First-principles data

| compound | space group | case | method | result |
|---|---|---|---|---|
| ordered Ga0.75Al0.25Sb | Cm | - | DFT-r2SCAN | calculated width of the largest electronic gap close to EF 0.576 eV; calculated HOMO-LUMO gap 0.576 eV |
| hafnium titanium carbide (HfTi2C3) | P-3m1 | point defect O_i (q = 0), supercell size: 24 atoms, reference: pure elements | SevenNet-l3i5 (machine-learned potential) | E_f 0.94 eV |